Within DFT-r2SCAN, LaAl3Ge3 (R-3) is found to have a volume of 23.5 Å³/atom.